Calculated properties

Compound & Space group & Case & Theory & Result \\
\hline
alpha-Al$_2$O$_3$ & R$\bar{3}$c & complex formed by an oxygen interstitial and an oxygen interstitial (O$_{\mathrm{i}}$–O$_{\mathrm{i}}$), charge +2, spin 1, about C1 symmetry, nucleus: O with 1 O at 1.38 Å and 2 Al at 1.83 to 1.87 Å, 3.19 Å from the atom with the most spin & HSE & net p spin on the atom (in its PAW sphere) 0.042 electrons \\
CH$_3$CHC(O)CHCCHCHC* dissociation into CH$_3$CHC(O)CHC* and CHCHC* on Ru(0001) & - & - & RPBE//rev-vdW-DF2 & activation barrier from the adsorbed reactant 1.04 eV \\